Simulation summary

Task: estimate the r2SCAN molecular dynamics result for the recoil ejection of S from the surface of initially bare Cu(111), then modified (added S: 9.1 per nm²) (kick along the outward normal to the S atom, which has 3 S-Cu bonds to the surface and is outermost, 0.66 nm² cell at 0 K, one trajectory after a recoil of 6.884 eV).
Answer: magnetization integrated over the atomic spheres of the S at 8.45 fs 0.00 μB, magnetization integrated over the atomic spheres of the S at 18.21 fs 0.00 μB, magnetization integrated over the atomic spheres of the S at 30.67 fs 0.55 μB, magnetization integrated over the atomic spheres of the S at 44.03 fs 0.76 μB, magnetization integrated over the atomic spheres of the S at 68.84 fs 0.97 μB and magnetization integrated over the atomic spheres of the S at 98.54 fs 1.05 μB

Q: What does r2SCAN molecular dynamics give for the recoil ejection of S from the surface of initially adsorbate-free Ru(0001) slab with S added at an areal density of 1.3 nm⁻² (outward normal impulse on an outermost sulfur atom bound to the surface via 3 ruthenium neighbors, recoil energy 6.482 eV, one trajectory in a 0.76 nm² simulation cell at 0 K)?
A: The magnetization integrated over the atomic spheres of the S at 8.76 fs is 0.00 μB, the magnetization integrated over the atomic spheres of the S at 19.39 fs is 0.00 μB, the magnetization integrated over the atomic spheres of the S at 33.94 fs is 0.69 μB, the magnetization integrated over the atomic spheres of the S at 51.18 fs is 0.85 μB and the magnetization integrated over the atomic spheres of the S at 80.8 fs is 1.02 μB.